Simulation summary

Calculations on BaSrCa2Sb2O (No. 44) with GGA-PBEsol yield a v_L (polycrystal) of 3.956 km/s, a transverse sound velocity v_t of the polycrystalline aggregate of 2.306 km/s and a θ_D from the mean sound velocity of 248.3 K.
Calculations on InAlPSb (No. 9) with GGA-PBEsol yield a v_L (polycrystal) of 4.724 km/s, a transverse sound velocity v_t of the polycrystalline aggregate of 2.597 km/s and a θ_D from the mean sound velocity of 288.1 K.
With GGA-PBEsol, we obtain for MnPt6Zn5 (No. 65) (remark: not the ground state) a v_L (polycrystal) of 4.449 km/s, a transverse sound velocity v_t of the polycrystalline aggregate of 2.227 km/s and a θ_D from the mean sound velocity of 308.6 K.
Calculations on Ta2NbGaN (No. 36) with GGA-PBEsol yield a v_L (polycrystal) of 5.455 km/s, a transverse sound velocity v_t of the polycrystalline aggregate of 2.892 km/s and a θ_D from the mean sound velocity of 398.0 K.